{"compound": "one added water molecule (whole or as two hydroxyls) in amorphous InGaZnO4 of low density (5.53 g/cm³)", "system": "at a site beside a void where it rests at charge 0 as two hydroxyls, with O bonded to Ga at 1.97 Å, Zn at 2.01 Å, and O bonded to Ga at 1.90 Å, Ga at 1.91 Å", "method": "HSE06 (relaxed in HSE06)", "remark": "a learned potential made the glass; not checked against measurements, and a related check on crystals missed; one site in one model; includes a lasting rearrangement of the glass", "dissociation energy ΔE_diss (intact molecule → two hydroxyls) [eV]": -0.28}